With GGA-PBEsol, we obtain for LaAuIn5 (space group P4/mmm) a heat of formation of -0.4 eV/atom.
With rVV10, we obtain for Hf$_{2}$SnS$_{6}$ (space group C2/m, monoclinic) a heat of formation of -1.3 eV/atom.
With r²SCAN, we obtain for Li$_{3}$AgGe$_{2}$O$_{6}$ (space group P2$_{1}$, monoclinic) a heat of formation of -1.8 eV/atom.
Calculations on MoPtZn (space group P4mm, tetragonal) with DFT-LDA yield a heat of formation of -0.2 eV/atom.
With HSE, we obtain for BaLa$_{2}$O$_{3}$ (space group P-3m1, trigonal) a heat of formation of -2.8 eV/atom.
Calculations on FeRu$_{2}$Co$_{3}$Ga$_{6}$ (space group C2/m, monoclinic) with r2SCAN+rVV10 yield a heat of formation of -0.2 eV/atom.
With PET-MAD-S 1.6 (machine-learned potential), we obtain for In3NAs2 (space group I-4m2) a heat of formation of -0.1 eV/atom.
Calculations on SrAg3Ga (space group I4mm) with optB88-vdW (remark: doubtful: it includes the strain energy of another functional's geometry) yield a heat of formation of -0.3 eV/atom.